Computed values

(100)-oriented Ag2Au surface (Immm), 7.1 Å thin film | r2SCAN+SOC (remark: doubtful: it includes the strain energy of another functional's geometry) | surface energy γ 1.1 J/m2